First-principles data

Within DD-PBE0 on HSE06 geometries, the point defect Ru_Si in 4H-SiC (4H polytype, charge -1, spin 1/2, on the hexagonal site of Si, about Cs symmetry) is found to have a net spin on all the C atoms of 0.31 electrons, a net spin on all the Ru atoms of 0.42 electrons and a net spin on all the Si atoms of 0.27 electrons.